Calculated properties

At the r²SCAN molecular dynamics level, the recoil ejection of CuH from the surface of clean Cu(111) surface after addition of 1.5 H/nm² (kick along the outward normal to the group CuH as a whole with ligands that it shared with its neighbours, which has 9 Cu-Cu and 2 H-Cu bonds to the surface and whose Cu lies 0.96 Å below the highest atom, 0.66 nm² cell at 0 K, one trajectory after a recoil of 4.856 eV) shows a mag. moment on the CuH (atomic spheres, 13.99 fs) of 0.00 μB, a mag. moment on the CuH (atomic spheres, 29.39 fs) of 0.00 μB, a mag. moment on the CuH (atomic spheres, 44.79 fs) of 0.00 μB, a mag. moment on the CuH (atomic spheres, 62.39 fs) of 0.00 μB, a mag. moment on the CuH (atomic spheres, 82.19 fs) of 0.00 μB and a mag. moment on the CuH (atomic spheres, 110.79 fs) of 0.00 μB.